DFT results

Within r2SCAN-D4/SMD//B3LYP-D4, F⁻-induced Ge–O bond scission in the GeO2 model cluster GeF3-OGe(OH)3 in water (3 extra explicit H2O, [etchant] = 1 M, associative pathway) (remark: this method missed its lab check) is found to have a maximum Gibbs energy rise from the reactants or any minimum to a later transition state at 25 °C of 36.8 kJ/mol and a log10 of the Eyring rate constant per bond (s⁻¹) at 25 °C and 1 M etchant of 6.3.

Within r2SCAN-D4/SMD//B3LYP-D4, the aqueous reaction in which the HO2⁻ anion oxidizes the germanium–silicon bond of the SiGe model cluster GeH2(SiH3)-SiH3 (1 further explicit water, etchant at 1 mol/L, an alternative to the lowest path found, multistep oxidation) (remark: this method missed its lab check; rough, as a constrained structure stands in for a saddle; with so few waters the separated reactants lie too high, so the etchant seems too reactive; ωB97M-V's barriers for Ge and SiGe are far above those from measured etch rates) is found to have a maximum Gibbs energy rise from the reactants or any minimum to a later transition state at 25 °C of 28.6 kJ/mol.

Within ωB97M-V/SMD//B3LYP-D4, OH⁻-mediated Si–O bond scission in aqueous Si(OH)3-OSn(OH)3 (a molecular model of tin silicate) (3 extra explicit H2O, [etchant] = 1 M, associative pathway) (remark: this method missed its lab check; the metal has fewer neighbors than in many solids, so may react far more easily than its film; the metal may hold too few waters; forms with a further bridge, which can be much lower, were left out) is found to have a maximum Gibbs energy rise from the reactants or any minimum to a later transition state at 25 °C of 98.8 kJ/mol and a log10 of the Eyring rate constant per bond (s⁻¹) at 25 °C and 1 M etchant of -4.5.

Within ωB97M-V/C-PCM//B3LYP-D4, Ga–As bond oxidation in Ga(OH)2(H2O)-AsH2 (GaAs cluster model) by aqueous H2O2 (alternative path (not the lowest found) via multi-step oxidation, 4 extra explicit waters, 1 M etchant) (remark: this method missed its lab check; probably too high, as this functional overestimates saddles with a long O-O bond; the metal has fewer neighbors than in many solids, so may react far more easily than its film; the metal may hold too few waters; ωB97M-V's barriers on metals are below measured ones) is found to have a maximum Gibbs energy rise from the reactants or any minimum to a later transition state at 25 °C of 114.6 kJ/mol.

Within ωB97M-V/SMD//B3LYP-D4, HF2⁻-induced splitting of Al(OH)2(H2O)-NHAl(OH)2(H2O) (AlN model cluster) at its Al–N bond under aqueous conditions (3 extra explicit H2O, [etchant] = 1 M, incoming ligand coordinates to the metal first) (remark: this method missed its lab check; the metal has fewer neighbors than in many solids, so may react far more easily than its film; the metal may hold too few waters; ωB97M-V's barriers on metals are below measured ones; forms with a further bridge, which can be much lower, were left out) is found to have a maximum Gibbs energy rise from the reactants or any minimum to a later transition state at 25 °C of 42.8 kJ/mol and a log10 of the Eyring rate constant per bond (s⁻¹) at 25 °C and 1 M etchant of 5.3.

OH⁻-induced splitting of Hf(OH)2F-OHf(OH)3 (HfO2 model cluster) at its Hf–O bond under aqueous conditions (3 additional explicit water molecules, 1 M etchant, hydrolysis) was studied in ωB97M-V/SMD//B3LYP-D4 (remark: this method missed its lab check; the metal has fewer neighbors than in many solids, so may react far more easily than its film; the metal may hold too few waters; ωB97M-V's barriers on metals are below measured ones; forms with a further bridge, which can be much lower, were left out), where its maximum Gibbs energy rise from the reactants or any minimum to a later transition state at 25 °C equals 56.8 kJ/mol and its log10 of the Eyring rate constant per bond (s⁻¹) at 25 °C and 1 M etchant equals 2.8.

Within PBE0-D3(BJ)/SMD//B3LYP-D4, the SiF3-Si(SiH3)3 + CH3CO3H reaction (aqueous Si-Si oxidation, cluster model of Si) (explicit solvation by 3 extra waters, 1 molar etchant, oxidation in more than one elementary step) (remark: this method missed its lab check) is found to have a maximum Gibbs energy rise from the reactants or any minimum to a later transition state at 25 °C of 37.7 kJ/mol and a log10 of the Eyring rate constant per bond (s⁻¹) at 25 °C and 1 M etchant of 6.2.

Within LC-ωPBE-D3(BJ)/SMD//B3LYP-D4, the Ge–H bond-breaking reaction between NH3 and the GeH(GeH3)2–H cluster model of Ge in water (microsolvated by 3 additional H2O, c(etchant) = 1 mol/L, direct path without an adduct) (remark: this method missed its lab check; ωB97M-V's barriers for Ge and SiGe are far above those from measured etch rates) is found to have a maximum Gibbs energy rise from the reactants or any minimum to a later transition state at 25 °C of 175.4 kJ/mol and a log10 of the Eyring rate constant per bond (s⁻¹) at 25 °C and 1 M etchant of -17.9.

aqueous Ge-Ge bond oxidation with H2O2 as the oxidant in the GeH(GeH3)(SiH3)-GeH3 cluster used to model SiGe (microsolvated by 3 additional waters, 1 mol/L etchant, concerted oxidation) was studied in r2SCAN-D4/SMD//B3LYP-D4 (remark: this method missed its lab check; B3LYP-D4 and ωB97M-V disagree, so the saddle may be misplaced; ωB97M-V's barriers for Ge and SiGe are far above those from measured etch rates), where its maximum Gibbs energy rise from the reactants or any minimum to a later transition state at 25 °C equals 114.6 kJ/mol and its log10 of the Eyring rate constant per bond (s⁻¹) at 25 °C and 1 M etchant equals -7.3.

Si–O bond cleavage in Si(OSiH3)2F-OSiH3 (a cluster model of SiO2) by HCl in aqueous solution (3 further explicit waters, etchant at 1 mol/L, its parts already together, a second alternative to the lowest path found, associative path) was studied in r2SCAN-D4/SMD//B3LYP-D4 (remark: this method missed its lab check), where its maximum Gibbs energy rise from the reactants or any minimum to a later transition state at 25 °C equals 103.6 kJ/mol.

Within r2SCAN-D4/SMD//B3LYP-D4, the aqueous cleavage of the Ge-Ge bond of GeHF2-GeH3 (a cluster model of germanium) by HF2⁻ (3 further explicit waters, etchant at 1 mol/L, associative path) (remark: this method missed its lab check; B3LYP-D4 and ωB97M-V disagree, so the saddle may be misplaced; ωB97M-V's barriers for Ge and SiGe are far above those from measured etch rates) is found to have a maximum Gibbs energy rise from the reactants or any minimum to a later transition state at 25 °C of 115.0 kJ/mol and a log10 of the Eyring rate constant per bond (s⁻¹) at 25 °C and 1 M etchant of -7.4.

the aqueous cleavage of the Si-O bond of SiF3-OSi(OH)F2 (a cluster model of SiO2) by HF2⁻ (3 further explicit waters, etchant at 1 mol/L, an alternative to the lowest path found, associative path) was studied in ωB97M-V/SMD//B3LYP-D4 (remark: this method missed its lab check; rough, as a constrained structure stands in for a saddle), where its maximum Gibbs energy rise from the reactants or any minimum to a later transition state at 25 °C equals 31.9 kJ/mol.

Within r2SCAN-D4/SMD//B3LYP-D4, In-O cleavage by aqueous acetic acid in an In(OH)2(H2O)-OIn(OH)2(H2O) cluster representing In2O3 (+3 explicit H₂O, c(etchant) = 1 mol/L, metal first coordinates the entering group, alternative to the most favorable path found) (remark: this method missed its lab check; the metal has fewer neighbors than in many solids, so may react far more easily than its film; the metal may hold too few waters; ωB97M-V's barriers on metals are below measured ones; forms with a further bridge, which can be much lower, were left out) is found to have a maximum Gibbs energy rise from the reactants or any minimum to a later transition state at 25 °C of 47.2 kJ/mol.

the wet-etch step in which aqueous NH2OH, reacting through its O, breaks the Si-O bond of Si(OH)F2-OSiH3 (cluster model for SiO2) (3 extra explicit H2O, [etchant] = 1 M, associative pathway) was studied in r2SCAN-D4/SMD//B3LYP-D4 (remark: this method missed its lab check), where its ΔG‡(25 °C, largest rise from reactants or any earlier minimum, incl. off-path) equals 57.1 kJ/mol and its log10 of the Eyring rate constant per bond (s⁻¹) at 25 °C and 1 M etchant equals 2.8.

Within LC-ωPBE-D3(BJ)/SMD//B3LYP-D4, the aqueous cleavage of the Si-P bond of SiH2(OH)-PH2 (a cluster model of phosphorus-doped silicon) by water (3 additional explicit water molecules, pure water, direct pathway without an adduct, not the lowest path found) (remark: this method missed its lab check; rough, as a constrained structure stands in for a saddle) is found to have a maximum Gibbs energy rise from the reactants or any minimum to a later transition state at 25 °C of 104.0 kJ/mol.

Within DLPNO-CCSD(T)/CBS//B3LYP-D4 plus ωB97M-V/SMD solvation, F⁻-induced Si–O bond scission in the SiO2 model cluster Si(OSiH3)2(OH)-OH in water (3 extra explicit H2O, [etchant] = 1 M, associative pathway) (remark: this method missed its lab check) is found to have a maximum Gibbs energy rise from the reactants or any minimum to a later transition state at 25 °C of 95.1 kJ/mol and a log10 of the Eyring rate constant per bond (s⁻¹) at 25 °C and 1 M etchant of -3.9.

Within ωB97M-V/C-PCM//B3LYP-D4, acidic B–O hydrolysis by H3O⁺(aq) in borosilicate glass modeled as the B(OH)F–OSi(OH)3 cluster (3 extra explicit H2O, [etchant] = 1 M, associative pathway) (remark: this method missed its lab check; probably too high, as the hydronium must stay beside the bond) is found to have a maximum Gibbs energy rise from the reactants or any minimum to a later transition state at 25 °C of 65.3 kJ/mol and a log10 of the Eyring rate constant per bond (s⁻¹) at 25 °C and 1 M etchant of 1.3.

Si–Si bond cleavage by aqueous HF2⁻ at the (100)-like SiF2-Si edge site of the H-terminated Si10 cage cluster (3 extra explicit H2O, [etchant] = 1 M, associative pathway) was studied in LC-ωPBE-D3(BJ)/SMD//B3LYP-D4 (remark: this method missed its lab check; rough, as its top isn't a saddle), where its maximum Gibbs energy rise from the reactants or any minimum to a later transition state at 25 °C equals 71.5 kJ/mol and its log10 of the Eyring rate constant per bond (s⁻¹) at 25 °C and 1 M etchant equals 0.3.

the aqueous cleavage of the Ge-O bond of GeCl3-OGeH3 (a cluster model of GeO2) by HCl (3 further explicit waters, etchant at 1 mol/L, its parts already together, associative path) was studied in ωB97M-V/C-PCM//B3LYP-D4 (remark: this method missed its lab check), where its maximum Gibbs energy rise from the reactants or any minimum to a later transition state at 25 °C equals 47.0 kJ/mol and its log10 k (Eyring, per bond, k in s⁻¹, 25 °C, 1 M preassociated etchant) equals 4.6.

Within PBE0-D3(BJ)/SMD//B3LYP-D4, the reaction in which HF in water splits the Si–N bond of SiH-NH at one vertex of a Si4(NH)6 cage mimicking silicon nitride (all other vertices bearing H) (3 extra explicit H2O, [etchant] = 1 M, associative pathway) (remark: this method missed its lab check; ωB97M-V's Si-N barriers are far below those from measured etch rates) is found to have a maximum Gibbs energy rise from the reactants or any minimum to a later transition state at 25 °C of 21.7 kJ/mol and a log10 of the Eyring rate constant per bond (s⁻¹) at 25 °C and 1 M etchant of 9.0.

the reaction of H3O⁺(aq) with the SiCN model cluster Si(OH)3-NHCH3 that hydrolyzes the Si–N bond (microsolvated by 3 extra waters, 1 mol/L etchant, associative route, not the most favorable path found) was studied in PBE0-D3(BJ)/SMD//B3LYP-D4 (remark: this method missed its lab check; ωB97M-V's Si-N barriers are far below those from measured etch rates), where its maximum Gibbs energy rise from the reactants or any minimum to a later transition state at 25 °C equals 41.0 kJ/mol.

H3PO4-promoted hydrolytic cleavage of the Si–O bond of Si(NH2)3-OSiH3 (a cluster representing silicon oxynitride) in water (microsolvated by 3 extra waters, 1 mol/L etchant, associative route, not the most favorable path found) was studied in ωB97M-V/C-PCM//B3LYP-D4 (remark: this method missed its lab check), where its maximum Gibbs energy rise from the reactants or any minimum to a later transition state at 25 °C equals 110.6 kJ/mol.

HF2⁻-induced splitting of Si(OH)2F-OSiH3 (SiO2 model cluster) at its Si–O bond under aqueous conditions (3 extra explicit H2O, [etchant] = 1 M, associative pathway) was studied in LC-ωPBE-D3(BJ)/SMD//B3LYP-D4 (remark: this method missed its lab check), where its maximum Gibbs energy rise from the reactants or any minimum to a later transition state at 25 °C equals 46.3 kJ/mol and its log10 of the Eyring rate constant per bond (s⁻¹) at 25 °C and 1 M etchant equals 4.7.

Within r2SCAN-D4/SMD//B3LYP-D4, Sc–N bond cleavage in Sc(OH)2(H2O)-NHSc(OH)2(H2O) (a cluster model of ScN) by H3PO4 in aqueous solution (3 extra explicit H2O, [etchant] = 1 M, incoming ligand coordinates to the metal first) (remark: this method missed its lab check; rough, as its top isn't a saddle; the metal has fewer neighbors than in many solids, so may react far more easily than its film; the metal may hold too few waters; ωB97M-V's barriers on metals are below measured ones; forms with a further bridge, which can be much lower, were left out) is found to have a maximum Gibbs energy rise from the reactants or any minimum to a later transition state at 25 °C of 53.7 kJ/mol and a log10 of the Eyring rate constant per bond (s⁻¹) at 25 °C and 1 M etchant of 3.4.